First-principles data

r²SCAN+rVV10 predicts that EtOH adsorbed on bare monoclinic HfO2(001) (not dissociated, surface concentration 0.95E14 cm-2) (remark: the surface is metastable, as it has a lower form; at best metastable, as a reacted form is lower in r2SCAN+rVV10) has a length of the shortest adsorbate-to-surface O-Hf bond of 2.32 Å, a H-bond distance (shortest), adsorbate O-H donor, H···O acceptor of 1.74 Å, a largest Δd(C-O) on adsorption of 0.043 Å, a largest Δd(O-H) on adsorption of 0.041 Å and a largest Δd(C-H) on adsorption of -0.012 Å.
rev-vdW-DF2 gives H$_2$O adsorbed on the Si-terminated HfSi(210) surface (b < c < a) a d(O_ads–Hf_surf), shortest of 2.31 Å and a r(O–H) within the adsorbate of 0.98 Å.